First-principles data

a (11$\bar{2}$0)-oriented hexagonal InAgTi surface in P6$_3$/mmc (thickness t = 9.3 Å) was studied in MVS, where its theoretical band gap equals 0.00 eV.
A (001) surface slab of PdYMg (~13 Å thick, indexed on the ordered crystal's axes, outermost Y replaced by Lu) was studied in DFT (PBEsol), where its work function equals 3.30 eV.
a (010)-oriented monoclinic AlBa$_2$ surface in C2/m (thickness t = 4.5 Å) was studied in PET-MAD-S 1.6 (machine-learned potential), where its surface energy equals 0.44 J/m2.
A Si dopant on a Ge site (Si$_{\mathrm{Ge}}$) (next to 3 Ir) in hexagonal RhIrMg$_4$Ge$_2$ in P$\bar{6}$m2 (1 out of 8) was studied in rev-vdW-DF2 (remark: doubtful), where its density of states within about 0.4 eV of the Fermi level equals 0.272 states/eV per atom.